Computed values

crystal	space group	functional	result
K2NpTaO6	Fm-3m	r2SCAN+U	max. atomic-sphere spin moment m_s 1.84 μ_B
orthorhombic ScZr₃	Pmm2, No. 25	DFT-r2SCAN	volume-normalised absorption cross-section of a small spherical particle in water over 400–700 nm 13 μm²/μm³; volume-normalised absorption cross-section of a small spherical particle in water over 700–1350 nm 4.5 μm²/μm³
tetragonal Pd₁₅In₄Bi	P4/mmm, No. 123	DFT-r2SCAN	density of states at the Fermi energy 0.62 per eV per atom
tetragonal YMgRh₄Ga₂	P4/mmm, No. 123	DFT-r2SCAN	resistivity–mean free path product along the worst axis 21.8 ×10⁻¹⁶ Ω m²
K3FeO3	C2/m	r2SCAN+U	average K Bader charge 0.82 e; average Fe Bader charge 1.65 e; average O Bader charge -1.37 e
Tl3SCl	C2/m	r2SCAN+rVV10 shifted to the HSE06 gap	calculated offset of the absorption onset above the band gap 0.98 eV; direct absorption edge (α = 10 μm⁻¹) 2.03 eV; direct absorption coefficient at 589 nm 11 per μm; ideal solar cell efficiency η (thickness L = 0.5 μm, direct absorption) 7.3 %
orthorhombic GaBF₄	Pnma, No. 62	DFT-r2SCAN	cell volume per atom 14.0 Å³ per atom
LaZn2Al2	I4/mmm	DFT-r2SCAN	shear modulus of elasticity 54.5 GPa; modulus of elasticity 134 GPa; Poisson's ratio (μ) 0.22; density ρ 5.44 g/cm3; modulus of hydrostatic compression 81.0 GPa; A^U 0.59
SbTe3	C2/m	r2SCAN+rVV10	imaginary part of the interband dielectric function at 0.5 eV 109; imaginary part of the interband dielectric function at 0.75 eV 61; imaginary part of the interband dielectric function at 1 eV 22; imaginary part of the interband dielectric function at 1.25 eV 15; imaginary part of the interband dielectric function at 1.5 eV 8.4; imaginary part of the interband dielectric function at 2 eV 4.0
rhombohedral Rb₂Mg₃ScF₁₂	R3̄m, No. 166	DFT-HSE06	calculated band gap in one spin channel 9.00 eV
cubic Tm₅Mg₂₄	I4̄3m, No. 217	DFT-r2SCAN	imaginary part of the interband dielectric function at 0.5 eV 140; imaginary part of the interband dielectric function at 0.75 eV 83; imaginary part of the interband dielectric function at 1 eV 42; imaginary part of the interband dielectric function at 1.25 eV 34; imaginary part of the interband dielectric function at 1.5 eV 27; imaginary part of the interband dielectric function at 2 eV 15
trigonal Sc₃Ru₂Zn	P3̄m1, No. 164	DFT-r2SCAN	single-crystal elastic constant C11 197 GPa; single-crystal elastic constant C12 94.2 GPa; single-crystal elastic constant C13 88.6 GPa; single-crystal elastic constant C33 208 GPa; single-crystal elastic constant C44 48.6 GPa; single-crystal elastic constant C14 -7.1 GPa
orthorhombic Mg₂GaSn₂	Cmc2₁, No. 36	DFT-r2SCAN	ΔE_f 0.00 eV per atom
tetragonal Rh₂FeIn	P4/mmm, No. 123	DFT-r2SCAN	real part of the dielectric constant at a wavelength of 633 nm 4.2; ε_2 at 633 nm 32
rhombohedral BaCa₂MgAg₄	R3̄m, No. 166	DFT-r2SCAN	average Ba Bader charge 1.21 e; average Ca Bader charge 1.34 e; average Mg Bader charge 1.32 e; average Ag Bader charge -1.30 e
orthorhombic Sr₄AgAuN	Cmcm, No. 63	DFT-r2SCAN	n(Ag 4d) per atom summed over filled states 9.9; mean energy of the filled silver 4d states measured from the Fermi level -4.87 eV; n(Au 5d) per atom summed over filled states 9.9; mean energy of the filled gold 5d states measured from the Fermi level -4.40 eV; n(N 2p) per atom summed over filled states 4.9; mean energy of the filled nitrogen 2p states measured from the Fermi level -1.66 eV
tetragonal Ba₃Ge₂Te₆	I4/mmm, No. 139	r2SCAN+rVV10	n(Ba 5p) per atom summed over filled states 6.0; mean energy of the filled barium 5p states measured from the Fermi level -13.69 eV; n(Ge 4s) per atom summed over filled states 1.6; mean energy of the filled germanium 4s states measured from the Fermi level -8.51 eV; n(Ge 4p) per atom summed over filled states 2.4; n(Te 5s) per atom summed over filled states 1.8
cubic TiCo₁₀B₃	Fm3̄m, No. 225	DFT-r2SCAN	magnetic moment 0.79 μB per atom
triclinic C₂₀H₂₄N₄O₈	P1̄, No. 2	r2SCAN+rVV10 shifted to the HSE06 gap	direct absorption edge (α = 1 μm⁻¹) 3.89 eV; calculated offset of the absorption onset above the band gap 1.22 eV; direct absorption edge (α = 10 μm⁻¹) 3.94 eV; direct absorption coefficient at 589 nm 0.00 per μm; ideal solar cell efficiency η (thickness L = 0.5 μm, direct absorption) 1.4 %
orthorhombic La₆CuAg₅	Cmmm, No. 65	DFT-r2SCAN	width of the hyperbolic frequency range 0.00 eV; avg. Im ε_inter for λ from 800 to 2500 nm 23
C4H14CdCl2N2O5S	P21	r2SCAN+rVV10 shifted to the HSE06 gap	n(0) 1.63; ε_∞ 2.67; refractive index at a wavelength of 589 nm 1.65; Δn(λ → ∞) 0.037; optical birefringence at 589 nm 0.040; Abbe number 58
tetragonal LiThBiS	P4/nmm, No. 129	DFT-r2SCAN	nearest-neighbour bond length d(Th–S) 2.81 angstrom; nearest-neighbour bond length d(Li–Bi) 2.89 angstrom
hexagonal BaPd₂Ga	P6₃/mmc, No. 194	DFT-r2SCAN	imaginary part of the interband dielectric function at 0.5 eV 61; imaginary part of the interband dielectric function at 0.75 eV 30; imaginary part of the interband dielectric function at 1 eV 18; imaginary part of the interband dielectric function at 1.25 eV 12; imaginary part of the interband dielectric function at 1.5 eV 7.7; imaginary part of the interband dielectric function at 2 eV 8.2
MgPtGa4	Cmcm	DFT-r2SCAN	density of states at the Fermi level with spin-orbit coupling 0.26 per eV per atom
triclinic Zn₂Mn(AsO₄)₂	P1̄, No. 2	r2SCAN+U	hole effective mass at 13° from the normal to the bc plane 9.1 m_e; effective mass of holes at 19° to the b-axis 16 m_e; hole effective mass m_h* at 16° to the [011̄] axis 30 m_e
IrCuZn2	Pmmn	DFT-r2SCAN	average Ir Bader charge -0.98 e; average Cu Bader charge 0.13 e; average Zn Bader charge 0.42 e
monoclinic MnHP₂O₇ (manganese(III) hydrogen pyrophosphate)	P2₁/c, No. 14	r2SCAN+U	DOS effective mass m_d* of the conduction band 23 m_e; CB effective density of states at 300 K 2.7e+21 per cm³; energy separation to the next conduction band of the same spin 0.00 eV; hole effective mass m_p* 34 m_e; valence band DOS mass 15 m_e; valence-band effective DOS at 300 K 1.4e+21 per cm³
orthorhombic NaMnS₂	Pmn2₁, No. 31	DFT-r2SCAN	calculated smallest valence-to-conduction band separation at the same k-point 0.64 eV
orthorhombic In₂SiO₅	Pnnm, No. 58	DFT-r2SCAN	DOS effective mass m_d* of the conduction band 0.35 m_e; CB effective density of states at 300 K 5.3e+18 per cm³; ΔE to next CB 2.14 eV; hole effective mass m_p* 4.4 m_e; valence band DOS mass 10 m_e; valence-band effective DOS at 300 K 7.9e+20 per cm³
cubic CuMn₂S₄	Fd3̄m, No. 227	DFT-r2SCAN	position of the reflectivity dip 520 nm; reflectivity at the dip wavelength 30 %
FrTl5Br6	C2/m	DFT-HSE06	calculated bandgap energy 3.34 eV
monoclinic Y₂Ag₂Te₃S	Cm, No. 8	r2SCAN+rVV10	cell volume per atom 27.2 Å³ per atom